Simulation summary

At the GGA-PBEsol level, LaPdNiZn (R3m) shows a bulk modulus B of 88 GPa. According to HSE, PtCdAgZn (P4mm) (remark: doubtful: it relaxed to a cell whose proportions differ from the given one's by over 8%) has a bulk modulus B of 91 GPa. At the GGA-PBEsol level, TiSiC$_2$ (P6$_3$mc) shows a bulk modulus B of 186 GPa. According to GGA-PBEsol, Zr$_4$Bi$_3$AsSe$_4$ (Cm) has a bulk modulus B of 83 GPa.